Computed values

BeSe in P63/mmc, at 2 GPa / HSE06 hybrid DFT / theoretical band gap 1.0 eV; vs observed: BeSe (F-43m) at ambient pressure: band gap 4.2 eV